DFT results

Q: What does DFT (PBE) give for MnVO4 (100) (space group Cmmm) (12.7 Å film)?
A: The magnetic moment per atom is 0.7 Bohr magnetons per atom.

Q: What does vdW-DF-C09 give for a freestanding sheet of Hf2Se3S3 (space group Pm) (3 layers) (remark: doubtful: the gap is so narrow that the bands may be crossed or inverted)?
A: The calculated minimum direct band gap is 0.245 eV.